{"formula": "SnRh2Y", "sg": "P4/mmm", "case": "tin-site antimony, 1 in 8", "xc": "r2SCAN meta-GGA", "substitution energy E_sub [eV]": 0.25}
{"formula": "Sc6Sb5Te", "sg": "C2/m", "case": "(010) facet, 12.3 Å film", "xc": "DFT (PBEsol)", "E_vac − E_F [eV]": 4.13}